Calculated properties

WHfSe4 in Pmn21
functional: LAK
DOS within ~0.4 eV of EF: 0.482 states/eV per atom

Co₂CuNi₂Pd in P3m1, No. 156
functional: PBE
DOS within ~0.4 eV of EF: 1.175 states/eV per atom
near-EF spin polarization: -67.73 %
largest local magnetic moment (spin contribution): 1.840 μ_B

Hf₅N₅O₂ in C2/m, No. 12, +1.6% biaxial strain in the (001) plane, other dimensions held
functional: PBE
DOS within ~0.4 eV of EF: 0.116 states/eV per atom
E(ε) − E(0): 11.07 meV atom⁻¹
mean in-plane stress σ∥ (positive = tensile): 9.338 GPa

B2 CdSc in Pm-3m, No. 221
functional: PBEsol
remark: doubtful
DOS within ~0.4 eV of EF: 0.953 states/eV per atom

NiAs-type CrTe in P6₃/mmc, No. 194, spins alternating (10-10) planes
functional: LDA
DOS within ~0.4 eV of EF: 0.753 states/eV per atom
largest local magnetic moment (spin contribution): 3.133 μ_B
experiment: CrTe (NiAs type, P63/mmc): ordered moment 2.45 μB (for Cr)

O₈Ti₃W in Cm, No. 8, -1.6% biaxial strain in the (001) plane
functional: PBEsol
DOS within ~0.4 eV of EF: 0.223 states/eV per atom
E(ε) − E(0): 6.446 meV atom⁻¹
mean in-plane stress σ∥ (positive = tensile): -5.682 GPa

Fe9CoPt2 in P2/m, +1.2% shear strain between [001] and [010]
functional: PBEsol
DOS within ~0.4 eV of EF: 0.824 states/eV per atom
near-EF spin polarization: -39.26 %
largest local magnetic moment (spin contribution): 2.745 μ_B
E(ε) − E(0): 0.612 meV atom⁻¹
σ_shear: 1.343 GPa

ordered Hf₀.₇₅Ti₀.₂₅W₂ in R3m, No. 160
functional: PBE
DOS within ~0.4 eV of EF: 0.475 states/eV per atom